Computed values

When TiTlBr6 (R-3) is calculated with optB88-vdW, the E_f is -1.3 eV/atom.